Simulation summary

## Si(100)-(2×1), with one NH2 and one H on each dimer, and every NH2 on the same side of the row, reaction N-H* + GaMe3 → N-GaMe2* + CH4 (first ligand exchange), 1.18 nm² cell
r²SCAN+rVV10 results
saddle-point distance R(H···C) of the bond formed in the reaction: 1.47 Å
saddle-point distance R(Ga···N) of the bond formed in the reaction: 2.06 Å
saddle-point distance R(N···H) of the bond broken in the reaction: 1.27 Å
saddle-point distance R(Ga···C) of the bond broken in the reaction: 2.30 Å
lower bound on the magnitude of the unstable-mode frequency at the transition state: 1321 cm⁻¹

## methylated amorphous SiO2 (a model of SiOCH), with 2.8 Si-CH3 and 1.4 OH per nm², carrying the product of O-H* + RuCpEt(CO)2 → O-RuEt(CO)2* + CpH, reaction RuEt(CO)2* + H2 → RuH(CO)2* + C2H6, slab cell with a surface area of 1.45 nm²
r²SCAN+rVV10 results
remark: one patch of a glass that a learned potential made; the slab may have a lower form
H–C separation at the saddle point for the bond that forms: 2.21 Å
Ru–H separation at the saddle point for the bond that forms: 1.59 Å
interatomic H–H distance at the TS for a bond that breaks: 1.34 Å
Ru–C separation at the saddle point for the bond that breaks: 2.12 Å
lower bound on the imaginary frequency along the reaction coordinate at the transition state: 376 cm⁻¹
ΔE$_{ZPE}$ of the transition state with respect to the isolated reactants: 0.11 eV